{"formula": "La4Zn2O", "sg": "I4/mmm, no. 139", "xc": "DFT (r2SCAN)", "magnetic moment per atom [Bohr magnetons per atom]": 0.00}
{"formula": "Li2BeI4", "sg": "I-42m, no. 121", "xc": "Boltzmann equation in r2SCAN+rVV10", "fractional contribution of intermode tunnelling to κ_ph at T = 300 K from the phonon Boltzmann equation in r2SCAN [%]": 7.62, "ratio of maximum to minimum directional lattice thermal conductivity at 300 K from the Boltzmann transport equation with the r2SCAN functional": 1.54, "lowest directional κ_L at 300 K (r2SCAN, phonon BTE) [W m⁻¹ K⁻¹]": 0.86, "mean relative phonon linewidth at 300 K (BTE, r2SCAN) [%]": 3.31, "r²SCAN+rVV10 κ_l,avg at T = 300 K [W m⁻¹ K⁻¹]": 1.02}